Calculated properties

single interstitial K atom in a-Ta4N, relaxation started from the biggest holes in the network, averaged over sites; DFT (r2SCAN) (remark: a learned potential made the glass); QTAIM charge of K at the equilibrium position: 0.49 e; V_B(K), relaxed site: 13.8 Å^3; magnetic moment of K at its equilibrium site: 0 μB; minimum interatomic distance to K at its resting site: 2.53 Å